r2SCAN+rVV10 gives a Sn atom (in ClSn; bonded to Cl, and to 3 Cu of the surface) of reacted SnCl4 (split into Cl2Sn (on Cu) and 2 × Cl (on Cu)) on Cu(111) (clean surface) (adsorption density 1.14 nm⁻²) (remark: other products may be lower) a d(Sn–Cl) of 2.70 Å, a distance from Sn to the nearest surface Cu atom of 2.71 Å, a max. Sn-Cu bond length (adsorbate-substrate) of 2.75 Å and a z − z(top heavy atom of the adsorbate-free surface) of 2.3 Å.